Simulation summary

formula & case & method & remark & Arrhenius activation energy for reaction from the adsorbed state (250 °C) [eV] & log10 of the forward rate constant from the adsorbed state (s⁻¹) at 250 °C \\
\hline
amorphous SiO$_2$ film surface with an areal OH density of 4.1/nm² & reaction [C4H9O3P]H* + Hf(OtBu)4 → [C4H9O3P]Hf(OtBu)3* + tBuOH (Hf(OtBu)4 = tetrakis(tert-butoxo)hafnium) at a full inhibitor layer of butylphosphonic acid (bound by BuPO3H2 + OH* → PC4H10O3* + H2O; 3.4 per nm²), 1.45 nm² supercell, gas pressure 10 Pa & transition-state theory on HSE06-D3(BJ)//r2SCAN+rVV10 & not checked against measurements; crowded by its periodic images; from a constrained structure, not a true saddle; one patch of a glass that a learned potential made; the slab has a lower form; the top may be a constrained point on the way into the layer; with estimated vibrations & 0.71 & 1.9 \\